The (001) surface of Ta6Mo5Co (Immm) (13.5 Å film) was studied in HISS (remark: doubtful: it includes the strain energy of another functional's geometry), where its γ_surf equals 3.36 J m⁻².

Within WC, a (010)-oriented surface of Sc2Te3 (scandium sesquitelluride) (P2_1/m) (slab thickness = 10.1 Å) (remark: doubtful: it includes the strain energy of another functional's geometry) is found to have a γ_surf of 0.66 J m⁻².

Within SevenNet-0 (machine-learned potential), a (100)-oriented surface of LuScO3 (lutetium scandium oxide) (Pnma) (slab thickness = 8.4 Å) is found to have a γ_surf of 1.25 J m⁻².

The (110) surface of TiSnS3Se (Imm2) (10.1 Å film) was studied in r2SCAN, where its γ_surf equals 0.39 J m⁻².

WSnS3Se(110) surface (Imm2) (slab thickness = 10.2 Å) was studied in HSE06 (remark: doubtful: it includes the strain energy of another functional's geometry), where its γ_surf equals 0.23 J m⁻².

ScPdSi(11-20) surface (P-6m2) (slab thickness = 10.6 Å) was studied in PBEsol (remark: doubtful: the cells may differ in a second way, such as a distortion that only some of them made, so their differences needn't come from the stated change), where its γ_surf equals 1.80 J m⁻².

FeRhPd(110) surface (P4/nmm) (slab thickness = 3.8 Å) was studied in PBEsol+SOC, where its γ_surf equals 2.37 J m⁻².

Within N12-SX, the (100) surface of Li2RaGeSe4 (I-42m) (10.5 Å film) (remark: doubtful: it includes the strain energy of another functional's geometry) is found to have a γ_surf of 0.35 J m⁻².

IrCuB(100) surface (Fdd2) (slab thickness = 8.6 Å) was studied in PBEsol, where its γ_surf equals 2.29 J m⁻².

rutile hafnium(IV) oxide(001) surface (P4_2/mnm) (slab thickness = 6.4 Å) was studied in r2SCAN, where its γ_surf equals 1.85 J m⁻².

Within HSE06, La5RuSe4(110) surface (I4/m) (slab thickness = 13.4 Å) (remark: doubtful: it includes the strain energy of another functional's geometry) is found to have a γ_surf of 0.55 J m⁻².

Within PBEsol, ScSbTe(100) surface (Pnma) (slab thickness = 15.0 Å) is found to have a γ_surf of 0.94 J m⁻².

Within HSE12, Ag2CuZn3(010) surface (Cmmm) (slab thickness = 12.6 Å) (remark: doubtful: it includes the strain energy of another functional's geometry) is found to have a γ_surf of 1.09 J m⁻².

Within N12, SrCuGe(11-20) surface (P6_3/mmc) (slab thickness = 8.3 Å) (remark: doubtful: it includes the strain energy of another functional's geometry) is found to have a γ_surf of 0.90 J m⁻².

ZrPd5Ag2(100) surface (I4/mmm) (slab thickness = 8.1 Å) was studied in r2SCAN, where its γ_surf equals 1.60 J m⁻².

Within r2SCAN, the (110) surface of MnFe2Ni3 (Amm2) (4.9 Å film) is found to have a γ_surf of 2.30 J m⁻².

Pb2SeTe(100) surface (Pmmn) (slab thickness = 8.8 Å) was studied in PBEsol, where its γ_surf equals 0.30 J m⁻².

Within EAM (force field), ZrTi4(001) surface (I4/m) (slab thickness = 8.3 Å) is found to have a γ_surf of 1.45 J m⁻².

Within TM, MoAl4(100) surface (I4/m) (slab thickness = 6.5 Å) (remark: doubtful: it includes the strain energy of another functional's geometry) is found to have a γ_surf of 2.24 J m⁻².

Within HSE06, TaRhNiCu(100) surface (I-4m2) (slab thickness = 5.7 Å) (remark: doubtful: it includes the strain energy of another functional's geometry) is found to have a γ_surf of 2.66 J m⁻².

A (110)-oriented surface of PbO2 (plumbic oxide) (C2/m) (slab thickness = 8.8 Å) was studied in optB86b-vdW (remark: doubtful: it includes the strain energy of another functional's geometry), where its γ_surf equals 1.27 J m⁻².

Within optPBE-vdW, Zn5SSe2Te2(100) surface (I-4m2) (slab thickness = 8.2 Å) (remark: doubtful: it includes the strain energy of another functional's geometry) is found to have a γ_surf of 0.40 J m⁻².

Nb2W8Mo(100) surface (C2/m) (slab thickness = 15.6 Å) was studied in PET-MAD-S 1.6 (machine-learned potential), where its γ_surf equals 3.37 J m⁻².

Sc4Pt2CuZn(11-20) surface (R-3m) (slab thickness = 11.5 Å) was studied in PBEsol, where its γ_surf equals 1.38 J m⁻².